Simulation summary

| Formula | Space group | System | Functional | Remark | Result | experiment |
|---|---|---|---|---|---|---|
| Ga2 Ge1 Te4 | I4̄ | - | r²SCAN+rVV10 | - | calculated Eg 0.27 eV | - |
| Bi1 Cl1 O2 Sn1 | Cmcm | - | HSE06 | - | calculated Eg 1.93 eV | - |
| Ag2 Cu1 O4 Sb1 | P1 | - | r2SCAN | - | magnetization M 0.00 μB per atom | - |
| O6 Sb2 W1 | Fmm2 | - | r²SCAN+rVV10 | - | D_calc 7.01 g/cm3; E_hull (compound itself excluded from the hull) 17 meV per atom; atomization energy per atom 5.31 eV per atom | O6 Sb2 W1 (tungstibite, P21212): density = 6.9 g/cm³ (single crystal) |
| bismoclite (bismuth oxychloride) | - | - | r²SCAN+rVV10 | - | shear modulus 34 GPa; E 87 GPa | - |
| ilmenite CdSnO3 | R-3 | face: (0 0 1), rich: O | r2SCAN | - | γ_(001) (most stable termination, O-rich limit) 0.70 J m-2 | - |
| Ta5 W1 | C2/m | - | r²SCAN+rVV10 | - | shear modulus 76 GPa; E 204 GPa | - |
| L12 hafnium trialuminide | - | S interstitial (Sᵢ) | r2SCAN | sensitive to the k-mesh | interstitial sulfur binding energy -2.64 eV | - |